Computed values

[transition-state theory on r²SCAN+rVV10] bare tungsten(110), reaction [C6H5N]H* + SiH2(NEt2)2 → [C6H5N]SiH2(NEt2)* + HNEt2 (SiH2(NEt2)2 = bis(diethylamino)silane) at a full inhibitor layer of aniline (bound by aniline → C6H6N* + ½ H2; 2.7 per nm²), 1.48 nm² surface unit cell, gas-phase pressure of 10 Pa (remark: not checked against measurements; an unconfirmed saddle; with estimated vibrations): log10 of the prefactor of the reaction from the adsorbed state in s⁻¹ at 250 °C = 12.2, log10 of the first-order rate constant for reaction of the adsorbed species, in s⁻¹, at 250 °C = -2.5
[r²SCAN+rVV10] bare TiN(100), reaction C2H6ClSi* → CH3* + CH3ClSi* at a full inhibitor layer of dichlorodimethylsilane (bound by SiMe2Cl2 → SiC2H6Cl* + Cl*; 1.7 per nm²), 1.78 nm² cell: Si–C separation at the saddle point for the bond that breaks = 2.53 Å, lower bound on the imaginary frequency of the transition state = 278 cm-1, ΔZPE‡ = -0.06 eV
[HSE06-D3(BJ)//r²SCAN+rVV10] amorphous HfO2 surface with an OH density of 6.7 nm⁻², Hf(NO3)4 adsorbed on a full inhibitor layer of acetic acid (bound by AcOH + OH* → C2H3O2* + H2O; 6.7 per nm²), surface cell area 1.19 nm² (remark: not checked against measurements; one patch of a glass that a learned potential made): adsorption energy for molecular (undissociated) adsorption, negative if favorable = -1.66 eV
[r²SCAN+rVV10] bare ruthenium(0001), reaction C8H10N* + H2O → PhNMe2 + OH* at a full inhibitor layer of N,N-dimethylaniline (bound by PhNMe2 → C8H10N* + ½ H2; 1.9 per nm²), surface cell area 1.57 nm²: q_Bader of the reacting N atom at the transition state = -1.08 e, q_Bader of the reacting O atom at the transition state = -1.16 e, q_Bader of the reacting H atom at the transition state = 0.43 e
[transition-state theory on optB88-vdW//r²SCAN+rVV10] (101) face of α-cristobalite (SiO2) bearing 4.9 single silanol groups per square nanometer, reaction Ru(tmm)(CO)3 → Ru(tmm)(CO)2* + CO (Ru(tmm)(CO)3 = tricarbonyl(trimethylenemethane)ruthenium) at a full inhibitor layer of (dimethylamino)trimethylsilane (bound by SiMe3(NMe2) + H* → SiC3H9* + C2H7N; 2.5 per nm²), 1.63 nm² surface unit cell, gas-phase pressure of 10 Pa (remark: not checked against measurements; with estimated vibrations): Arrhenius activation energy Ea with the adsorbed state as initial state, T = 250 °C = 2.52 eV, log10 of the first-order rate constant for reaction of the adsorbed species, in s⁻¹, at 250 °C = -10.6, base-10 logarithm of the reverse rate coefficient in s⁻¹ at 250 °C = 9.3, log10 of the reaction probability at 250 °C = -23.2
[transition-state theory on r²SCAN+rVV10] OH-terminated a-MoO3 (4.1 OH/nm²) as a model for molybdenum native oxide, reaction O-[C4H12NSi]* + HfCl4 → O-HfCl3* + [C4H12NSi]Cl at a full inhibitor layer of bis(dimethylamino)dimethylsilane (bound by SiMe2(NMe2)2 + H* → SiC4H12N* + C2H7N; 2.0 per nm²), 1.46 nm² surface unit cell, gas-phase pressure of 10 Pa (remark: not checked against measurements; an unconfirmed saddle; one patch of a glass that a learned potential made; with estimated vibrations): log10 of the net rate per site in s⁻¹ at 150 °C, ignoring competing reactions = -1.6, log10 of the net rate per site in s⁻¹ at 250 °C, ignoring competing reactions = -1.2, log10 of the net rate per site in s⁻¹ at 350 °C, ignoring competing reactions = -1.1
[HSE06-D3(BJ)//r²SCAN+rVV10] amorphous Al2O3 surface with an OH density of 7.2 nm⁻², trimethylindium adsorbed on a full inhibitor layer of (dimethylamino)trimethylsilane (bound by SiMe3(NMe2) + H* → SiC3H9* + C2H7N; 2.7 per nm²), surface cell area 1.11 nm² (remark: not checked against measurements; one patch of a glass that a learned potential made; the slab has a lower form): adsorption energy for molecular (undissociated) adsorption, negative if favorable = -0.77 eV
[r²SCAN+rVV10] bare copper(111), bis(ethylcyclopentadienyl)ruthenium adsorbed on a full inhibitor layer of 1,2-ethanedithiol (bound by ethanedithiol → C2H5S2* + ½ H2; 6.1 per nm²), less one molecule per cell,, surface cell area 1.48 nm² (remark: not checked against measurements; the reference layer relaxed to a lower form): adsorption energy for molecular (undissociated) adsorption, negative if favorable = -0.83 eV
[optB88-vdW//r²SCAN+rVV10] 0.50 ML O/Mo(110) in the (2×1) phase (3-fold hollow sites), reaction RuCp2 → Ru(C5H5)* + C5H5* (RuCp2 = bis(cyclopentadienyl)ruthenium), surface cell area 1.12 nm² (remark: not checked against measurements): energy of the adsorbed products relative to the separated reactants = -1.08 eV
[transition-state theory on rev-vdW-DF2//r²SCAN+rVV10] amorphous Ta2O5 with 4.7 OH per nm², reaction [C2H5O]* + MoCl5 → Cl* + [C2H5O]MoCl4 at a full inhibitor layer of ethanol (bound by EtOH + OH* → C2H5O* + H2O; 4.7 per nm²), less one molecule per cell,, 1.27 nm² cell, gas at 10 Pa (remark: not checked against measurements; from a constrained structure, not a true saddle; in the adsorbed product the ligand only bridges to the surface; one patch of a glass that a learned potential made; the slab has a lower form; the top may be a constrained point on the way into the layer; with estimated vibrations): base-10 logarithm of the reverse rate coefficient in s⁻¹ at 400 °C = 5.0